{"formula": "cubic Bi3Ga4P", "sg": "P-43m, no. 215", "xc": "RPBE", "remark": "doubtful", "electronic density of states near the Fermi level (within about 0.2 eV) [states/eV per atom]": 0.075}
{"formula": "orthorhombic C2TaZr", "sg": "Pmmm, no. 47", "xc": "DFT-r2SCAN", "electronic density of states near the Fermi level (within about 0.2 eV) [states/eV per atom]": 0.404}
{"formula": "Fe2Co3Au3", "sg": "P4mm", "xc": "DFT (LDA)", "electronic density of states near the Fermi level (within about 0.2 eV) [states/eV per atom]": 0.801, "spin polarization ratio near the Fermi energy [%]": -58.84, "largest local spin magnetic moment μ_spin [μ_B]": 2.830}
{"formula": "monoclinic IrPtSi", "sg": "Pm, no. 6", "xc": "RPBE", "electronic density of states near the Fermi level (within about 0.2 eV) [states/eV per atom]": 0.603}